DFT results

fcc Co, Re at a substitutional site by DFT (PBEsol) → m_loc (solute) -0.3 μ_B, total magnetization change on defect formation -6.3 μ_B
θ-TaN (space group P-6m2), vacancy–Re defect pair (V_Ta–Re_Ta), at the energy minimum of the migration path by DFT (PBEsol) (remark: not checked against measurements) → m_loc (solute) 0.0 μ_B, total magnetization change on defect formation 0.0 μ_B